Calculated properties

Formula	Space group	Case	Functional	Remark	Total spin population on the Hf atoms [electrons]	Total spin population on the In atoms [electrons]	Total spin population on the O atoms [electrons]
HfO2	Pca21	In on Hf's site, charge -2, spin 1/2, about C1 symmetry	PBEsol on HSE06 geometries	this charge is never the stable one; the electron may be partly the host's own	0.18	0.36	0.45